## hydroxylated (101) face of α-cristobalite SiO2 with 4.9 OH nm⁻² present as single silanols, band of the Si-O stretch of OH bonded to Si (mixed with the motion of the slab's own bonds; 2 modes per cell) at the reacting site after the step O-MoCl4* + H2O → O-MoCl3(OH)* + HCl (earlier: MoCl5 binds at O-H and loses Cl as HCl), computational cell 1.6 nm² in area
DFT (PBEsol) results
remark: not checked against measurements; the product may have lower forms
IR intensity per cell with the field normal to the surface: 19 km/mol

## otherwise hydrogen-saturated 2×1 silicon (001) surface, band of the symmetric B-H stretch of BH2 bonded to Ge and Si (one mode per cell) at the reacting site after the step BH3(g) → BH2* + H* (at the two atoms of one dimer (bare Si and bare Ge)), computational cell 2.4 nm² in area
DFT (PBEsol) results
remark: not checked against measurements; the product may have lower forms
IR intensity per cell with the field normal to the surface: 12 km/mol

## (0001) surface of β-Si3N4 bearing 6.0 NH2 and 6.0 NH per square nanometer, band of the bend of CH bonded to two C and Hf (the 4th highest in wavenumber of 5 such; 2 modes per cell) at the reacting site after the step N-H* + HfCp(NMe2)3 → N-Hf(C5H5)(NMe2)2* + HNMe2, computational cell 1.5 nm² in area
DFT (PBEsol) results
remark: not checked against measurements; the product may have lower forms; rough, from few k-points
absolute IR intensity A per cell (E ∥ surface, both directions summed): 8.9 km/mol

## hydroxylated alpha-Al2O3 (0001) carrying 15.3 × 10¹⁴ bridging OH/cm², band of the O-H stretch of weakly hydrogen-bonded OH bonded to two Al (2 modes per cell) at the reacting site after the step O-H* + SiMe3(NMe2) → O-SiMe3* + HNMe2, computational cell 1.4 nm² in area
rev-vdW-DF2 results
remark: not checked against measurements; the product may have lower forms
IR intensity per cell with the field normal to the surface: 92 km/mol